Crystal  Symmetry  System  Theory  Remark  Result
Si₃H₈* splitting into SiH₃SiH₂* and SiH₃* on the (112) facet of tetragonal MoSi₂, Si-terminated, with 4.0 N(CH₃)₂ per nm² preadsorbed  -  surface cell area 1.24 nm²  harmonic transition-state theory on r²SCAN+rVV10//rev-vdW-DF2  the same calculation in rev-vdW-DF2 missed its lab check on clean surfaces' barriers; only an estimate, as no saddle converged  log10 of the forward rate constant in s⁻¹ (200 °C) -6.4; log10 of the forward rate constant in s⁻¹ (300 °C) -3.3; log10 of the forward rate constant in s⁻¹ (400 °C) -1.1; log10 of the reaction probability per collision from the gas (300 °C, if the layer doesn't block it) -16.4
Bi_4 cluster on a 1T-PtSe₂ monolayer  -  lowest in energy among the flat-lying isomers  r²SCAN+rVV10  -  shortest Bi-Bi distance within the cluster 2.94 Å; shortest distance to a surface Se atom 3.08 Å; net Bader charge on the cluster 0.50 e; net Hirshfeld spin moment on the cluster 0.0 μB; adhesion energy against the free cluster frozen in this shape (positive if bound) 1.15 eV
aqueous cleavage of the Hf-N bond of Hf(NH2)3-NHHf(NH2)3 (a cluster model of a nitrogen-rich nitride of Hf) by H2O2 (keeping its O-O bond)  -  microsolvated by 3 extra waters, 1 mol/L etchant, metal binds the entering ligand first  ωB97M-V/SMD//B3LYP-D4  this method missed its lab check; rough, as its top isn't a saddle; the metal has fewer neighbors than in many solids, so may react far more easily than its film; the metal may hold too few waters; ωB97M-V's barriers on metals are below measured ones; forms with a further bridge, which can be much lower, were left out  log10 of the Eyring rate per bond in s⁻¹ (25 °C, 1 mol/L of etchant) 3.6
GaMe3 adsorbed on hydroxylated tetragonal SrTiO3(001), SrO-ended, with 3.3 OH that bridge two Sr and 3.3 lattice OH per nm²  -  adsorbed without dissociation, 0.83/nm²  RPBE-D3//r²SCAN+rVV10  not checked against measurements; the real surface's reconstruction is left out; the surface is metastable, as it has a lower form; a bond of the surface opens  adsorption energy (negative if bound) -1.43 eV
Si(110) slab with H atoms on the remaining surface sites  -  band of the bend of SiH bonded to Ge and two Si (2 modes per cell) beside the reacting site before the step SiH3CH3(g) → SiH2CH3* + H* (at two bonded surface atoms (bare Ge and bare Ge)), cell area 1.3 nm²  DFT (PBEsol)  not checked against measurements; rough, from few k-points  infrared intensity (per cell, summed over both in-plane directions) 510 km/mol
a shorted capacitor of polar (Pca21) Hf0.5Zr0.5O2 (001) between Mo(110) electrodes  -  8 cation planes thick, ordered alloy, bcc Mo strained to fit the film, single domain, polarization counted from cubic fluorite, with Si in place of all the outermost cations at its top interface  PBEsol on r²SCAN+rVV10 geometries  not checked against measurements; an interface reacted; such voltages were far off in lab checks, mostly with the wrong sign  built-in voltage (top electron barrier minus bottom, at zero displacement field) -0.13 V
amorphous oxide with a metal composition of In:Ga:Zn = 5:1:3  -  O atom (bonded to 1 In and 2 Ga; 2.89 Å from the defect) at an O vacancy holding one H (charge -1; as H on metal; the missing O was bonded to 2 In, 1 Ga and 1 Zn; nearest metals Ga at 1.8 Å, In at 2.1 Å, In at 2.2 Å, Zn at 2.2 Å and In at 3.5 Å)  DFT (r2SCAN)  not checked against measurements; a learned potential made the glass; it may ionize in a larger cell; metals trap two of the electrons, and in HSE06 such forms are almost never as stable as charge +1; without the cell's charged background, about 0.2 eV higher per unit of positive charge; with the core hole its sign may differ  initial-state O 1s binding-energy shift (relative to its element's mean in the defect-free film) 0.44 eV; initial-state O 1s binding-energy shift (relative to the same atom without the defect) -0.09 eV
rutile TiO2  P42/mnm  Pd on Ti's site, charge +1, spin 1/2, about C1 symmetry, nucleus: O with 1 Pd at 1.94 Å and 2 Ti at 2.16 to 2.19 Å, with the most spin  hybrid DFT (HSE06)  a lower, rearranged state exists  isotropic ¹⁷O hyperfine coupling a -54.0 MHz; axial ¹⁷O hyperfine coupling b (A∥ = a + 2b) -123 MHz; quadrupole coupling eQVzz/h of ¹⁷O -10.9 MHz; field-gradient asymmetry η 0.84; net spin on the atom (in its Voronoi cell) 0.831 electrons; net s spin on the atom (in its PAW sphere) 0.013 electrons
hydroxylated monoclinic ZrO2(-111), with 2.3 terminal OH, 2.3 bridging OH and 2.3 H2O per nm²  -  reaction O-H* + SiH2(NEt2)2 → O-SiH2(NEt2)* + HNEt2 (first ligand exchange), 1.33 nm² cell  HSE06-D3(BJ)//r²SCAN+rVV10  not checked against measurements  adsorption energy before reaction (negative if bound) -1.24 eV; reaction energy (from the separated reactants to the separated products) -1.10 eV; reaction energy (from the separated reactants to the separated products, at the best site found) -1.45 eV; reaction energy (from the separated reactants to the adsorbed products, before desorption) -1.59 eV; desorption energy of the gaseous product 0.49 eV
zinc cluster containing 4 atoms, supported on iridium(111)  -  adsorbed without reacting with the surface  DFT (PBEsol)  the same calculation in r2SCAN+rVV10 missed its lab check; a larger cell may hold a lower, longer shape  energy of the heaped or upright form less the flat-lying form 0.99 eV
(0001)-oriented β-Si₃N₄ with surface concentrations of 6.0 × 10¹⁴ NH₂/cm² and 6.0 × 10¹⁴ NH/cm²  -  O atom (in a molecule with no bond to the surface; bonded to C and Hf; O-C 1.42 Å, O-Hf 1.91 Å) of intact adsorbed Hf(OtBu)4, coverage = 0.67/nm2  r²SCAN ΔSCF on r²SCAN+rVV10 geometries  not checked against measurements  core-level O 1s binding-energy shift (relative to O bonded to C and Hf in gaseous Hf(OtBu)4) -0.10 eV; initial-state part of the O 1s shift (relative to O bonded to C and Hf in gaseous Hf(OtBu)4) 0.57 eV; final-state (screening) part of the O 1s shift (relative to O bonded to C and Hf in gaseous Hf(OtBu)4) -0.67 eV
elementary step (CH₃)₂NNH₂* → N(CH₃)₂* + NH₂* on Ru(0001) at an F precoverage of 11.8 nm⁻²  -  surface cell area 1.02 nm²  harmonic transition-state theory on rev-vdW-DF2  this method missed its lab check on clean surfaces' barriers; the barrier may be too high, as the path starts above the reactants' lowest state; any barrier to entering the layer is left out; may be too fast, as any rise to the separated fragments isn't counted  log10 of the reaction probability per collision from the gas (300 °C, if the layer doesn't block it) -1.5
the gas-phase dissociative electron attachment e⁻ + SbCl2(NEtMe) → SbCl(NEtMe)⁻ + Cl  -  -  PBE0-D3(BJ)//ωB97X-D3(BJ)  not checked against measurements  thermochemical threshold energy at 0 K 2.02 eV
Si diffusion along the coincidence-site-lattice interface between Cu(111) and N-terminated WC-structured TaN(0001)  -  commensurate 4:3 interface supercell, rotated 30°, TaN strained -0.6%/-0.6%  DFT (r2SCAN)  this method missed its lab check; an idealized interface  migration barrier of the pair of substitutional Si and a vacancy on Cu sites (along [-101]) 0.91 eV; migration barrier of the pair of substitutional Si and a vacancy on Cu sites (along [1-21]) 0.91 eV
polar orthorhombic (Pca21) Hf0.5Zr0.5O2 with Al on 12.5% of the cation sites and Mo on 6.25% of the cation sites  -  stress-free, one quasi-random Hf13Zr13Al4Mo2O64 cell, lowest unconstrained path found for polarization reversal in 32 formula units  HSE06 on r²SCAN+rVV10 geometries  the saddle is unconfirmed  calculated band gap (at the transition state) 3.2 eV
amorphous Ga-Zn oxide (Ga:Zn = 1:1)  -  O atom (bonded to 2 Ga and 2 Zn at 1.83 to 2.35 Å), defect-free, quenched sample 8  r²SCAN with semicore states  such values missed their lab check; a learned potential made the glass  quadrupole coupling C_Q of ¹⁷O -2.75 MHz
elementary step CHCHC* → CHC* + CH* on Ti₅Si₃(0001) with mixed Si/Ti termination  -  -  RPBE//rev-vdW-DF2  not checked against measurements; the program warned about an electronic state  reaction energy (each species adsorbed separately) -0.77 eV
pristine RuAl(110)  -  ordered monolayer of the carboxylic acid C13H10O2 (R-COOH → RCOO* + ½ H2, R = biphenyl-4-yl), coverage 3.99 molecules nm⁻², 2 per surface cell  rev-vdW-DF2  this kind of calculation missed its lab check; r2SCAN+rVV10's magnetism here may be an artefact  monolayer thickness (from the uncoated surface's top atom to the molecules', not counting H) 11.1 Å
a-Al₂O₃ on a-In₃GaZn₂O₈  -  O atom (bonded to 1 Ga at 1.91 Å, 1 Zn at 1.94 Å and 1 In at 2.24 Å; 3.0 Å from the defect's centre; 2.6 Å into the amorphous In3GaZn2O8 from the interface) at an O vacancy with added N (charge +1; 0.1 Å into the amorphous In3GaZn2O8 from the interface) in a stack  PBEsol ΔSCF on HSE06 geometries  atoms' shifts narrowly missed their lab check; one small model of the interface  core-level O 1s binding-energy shift (relative to the same atom without the defect) 0.19 eV; initial-state part of the O 1s shift (relative to the same atom without the defect) 0.23 eV; final-state (screening) part of the O 1s shift (relative to the same atom without the defect) -0.04 eV
siloxane-terminated α-quartz SiO₂(0001) surface  -  C atom (bonded to 3 H and C; one of 2 alike) of intact adsorbed AlMe2(OiPr), coverage = 0.70/nm2  r²SCAN ΔSCF on r²SCAN+rVV10 geometries  not checked against measurements  core-level C 1s binding-energy shift (relative to C bonded to 3 H and C in gaseous AlMe2(OiPr)) 0.27 eV; initial-state part of the C 1s shift (relative to C bonded to 3 H and C in gaseous AlMe2(OiPr)) 0.93 eV; final-state (screening) part of the C 1s shift (relative to C bonded to 3 H and C in gaseous AlMe2(OiPr)) -0.66 eV
ordered AlSb₀.₇₅As₀.₂₅  #215  Cd-for-Al substitution, ordered structure, atoms exchanged with the bulk elements  rev-vdW-DF2 with HSE06 band edges  not checked against measurements  formation energy with Fermi level in mid gap 0.84 eV; most stable charge with Fermi level in mid gap -1 e
Al-Ta co-doped m-Hf₀.₅Zr₀.₅O₂ (P21/c), 6.25 cat% Al and 6.25 cat% Ta  -  on a (001) polar-phase template at 0% epitaxial strain, in its own energetically favored orientation, one Hf₁₄Zr₁₄Al₂Ta₂O₆₄ quasirandom configuration  r²SCAN+rVV10  -  effective coordination number of Ta 6.7; mean bond length of Ta 2.041 Å; effective coordination number of O 3.3; mean bond length of O 2.113 Å
hydroxylated m-HfO₂(1̄11) surface (OH coverage: 2.3 nm⁻² terminal, 2.3 nm⁻² bridging)  -  band of the antisymmetric Mo-O stretch of O bonded to Hf and Mo (one mode per cell) at the reacting site after the step O-MoO2Cl* + H2O → O-MoO2(OH)* + HCl (earlier: MoO2Cl2 binds at O-H and loses Cl as HCl), cell area 1.3 nm²  DFT (PBEsol)  the product may have lower forms  mean length of the stretching bonds 1.793 Å
bromine transfer from adsorbed SiHBr to the Si-terminated HfSi(210) surface (b < c < a setting) to form adsorbed SiH  -  -  rev-vdW-DF2  not checked against measurements  reaction energy (each species adsorbed separately) -0.10 eV
Mn on W's site beside O on Se's site in free-standing monolayer 2H-WSe₂  -  -  dielectric-dependent range-separated hybrid r²SCAN  -  most stable charge with Fermi level in mid gap 0.00 e; highest stable charge 1 e; lowest stable charge -1 e
reaction Al(CH3)2(Cp)* → Al(CH3)(Cp)* + CH3* on Al/Cu-terminated θ-CuAl2(101)  -  -  harmonic transition-state theory on rev-vdW-DF2  this method missed its lab check on barriers  log10 of the forward rate constant in s⁻¹ (200 °C) 10.4; log10 of the forward rate constant in s⁻¹ (300 °C) 10.8; log10 of the forward rate constant in s⁻¹ (400 °C) 11.0; log10 of the backward rate constant in s⁻¹ (300 °C, per site at unit coverages) 9.4; log10 of the reaction probability per collision from the gas (300 °C) 0.0
amorphous oxide with a metal composition of In:Ga:Zn = 3:2:1  -  O atom (neighbours Ga at 1.86 Å (which has 4 O), In at 2.16 Å (5 O), In at 2.46 Å (6 O); 2.06 Å from the defect) at an O vacancy (charge +2; the missing O was bonded to 2 In and 1 Ga; nearest metals Ga at 2.1 Å, In at 2.4 Å, In at 2.4 Å, In at 3.5 Å and Ga at 3.7 Å)  LAK ΔSCF on r²SCAN geometries  not checked against measurements; a learned potential made the glass; without the cell's charged background, about 0.2 eV higher per unit of positive charge  core-level O 1s binding-energy shift (relative to its element's mean in the defect-free film) 0.17 eV
4H-silicon carbide  -  S-for-C substitution adjacent to the C self-interstitial, quasi-cubic (k) C site, total magnetic moment 1 μB for q = +3 and 0 μB for q = +2, metastable configuration for q = +2  hybrid DFT (HSE06)  the pair isn't bound at some charges; such energies were too low in their lab check  vertical emission energy if radiative (electron capture at charge +3) 1.82 eV; vertical photoionization energy (hole release from charge +3) 1.32 eV
SiHBr* → SiBr* + H* on the Si-terminated Mo₅Si₃(110) surface  -  -  RPBE//rev-vdW-DF2  not checked against measurements  reaction energy (each species adsorbed separately) -0.26 eV
P63mc GaN containing 2.7×10²¹ cm⁻³ of Cl_N substitutional defects (6.25% of N sites)  -  neutral dopants in a periodic supercell, undoped r2SCAN lattice parameters, without SOC  HSE06 on r²SCAN geometries  not checked against measurements; the structure may be peculiar to so small a cell; the conduction band edge is ill-defined  shift on doping of the lowest level into which the conduction band edge splits -1.507 eV; spectral weight of the lowest level into which the conduction band edge splits 32 %; shift on doping of the second-lowest level into which the conduction band edge splits 0.425 eV; spectral weight of the second-lowest level into which the conduction band edge splits 64 %
reaction (CH₃)₃CNH₂* → CH₃C(CH₂)(CH₃)NH₂* + H* on Rh(111) precovered with 1.3 hfac per nm²  -  1.57 nm² cell, hfac: hexafluoroacetylacetonate  RPBE//rev-vdW-DF2  the clean surface's cell may differ in width  energy of the transition state less that on the clean surface, both relative to the gas -0.18 eV
Ge(001)-(2×1):H  -  reaction SiH2Cl2(g) + H* → SiH2Cl* + HCl(g) (exchange with a surface group; the molecule's Si atom gives one of its own H atoms to the leaving group, and takes the surface's) at a surface Sn atom next to Ge, 2.56 nm² surface cell  transition-state theory on RPBE//r²SCAN+rVV10  not checked against measurements  log10 of the rate of crossing the barrier in s⁻¹ (from the gas at 1 Torr, per free site, 300 °C) -14.2; log10 of the rate of crossing the barrier in s⁻¹ (from the gas at 1 Torr, per free site, 400 °C) -11.7; log10 of the rate of crossing the barrier in s⁻¹ (from the gas at 1 Torr, per free site, 500 °C) -9.8